First-principles data

hybrid DFT (HSE06) gives Cl on O's site in a stack of amorphous HfO2 between TiN(001) electrodes (2.4 Å from the electrode's outer plane at interface 1, at a site bonded to 2 Hf + 1 Ti, 8.6×10¹³ per cm²) (remark: one site in one model) a number of Bader electrons that the electrode gains from the defect of 0.47 and a Bader charge of the Cl atom of -0.72 e.

rev-vdW-DF2 predicts that the elementary step CH$_3$C(CH)O* + O* → CH$_3$C(C)O* + OH* on Pt(111) (remark: a lower path, on which other bonds change too, may exist) has a C-H distance in the transition state (breaking bond) of 1.38 Å, a H-O distance in the transition state (forming bond) of 1.24 Å, a magnitude of the transition state's imaginary frequency (rigid slab) of 1469 cm-1, a net Bader charge on the adsorbate in the transition state of -0.74 e and a zero-point correction to the forward barrier of -0.16 eV.

hybrid DFT (HSE06) gives Li$_\text{Zn}$–Zn$_\text{Ga}$ in monoclinic InGaZnO$_4$ (P2/m, No. 10) (Ga and Zn ordered in rows, charge +1, spin 3/2, about C1 symmetry, nucleus: Zn with 5 O at 1.94 to 2.20 Å, part of the defect, 5.18 Å from the atom with the most spin) a net spin on the atom (in its Voronoi cell) of -0.004 electrons, a net s spin on the atom (in its PAW sphere) of -0.007 electrons, a net p spin on the atom (in its PAW sphere) of -0.010 electrons and a net d spin on the atom (in its PAW sphere) of 0.012 electrons.

HSE06 + one-dimensional multiphonon theory gives N on Si's site next to interstitial O in diamond cubic Si (Fd-3m) (net spin 0 μB at charge +1 and 1 μB at charge 0) (remark: one vibration describes it poorly; such values missed their lab check badly, and real capture can be far faster) a direct multiphonon capture cross-section at 300 K (hole capture at charge 0) of 4e-14 cm², a direct multiphonon capture cross-section at 150 K (hole capture at charge 0) of 5.4e-14 cm², a direct multiphonon capture cross-section at 450 K (hole capture at charge 0) of 3.4e-14 cm², a direct multiphonon capture coefficient at 300 K (hole capture at charge 0) of 6.2e-07 cm³/s and an activation energy of the capture cross-section near 300 K (hole capture at charge 0) of -0.01 eV.